First-principles data

MgZnO2 in space group Pmc2₁ doped to 2.6×10²¹ cm⁻³ with W on the Mg sublattice (12.5% of sites) (atomically ordered alloy, neutral dopants on a regular lattice, r2SCAN cell of the dopant-free crystal, SOC off) was studied in LAK on r2SCAN geometries (remark: not checked against measurements; the host is distorted throughout the cell), where its computed mean energy of the majority-spin W d level in the gap (above the valence band edge) equals 2.28 eV, its computed bottom of the majority-spin W d level in the gap (above the valence band edge) equals 1.72 eV, its computed top of the majority-spin W d level in the gap (above the valence band edge) equals 2.49 eV, its filling of the majority-spin W d level in the gap equals 100 % and its share on W of the majority-spin W d level in the gap equals 65 %.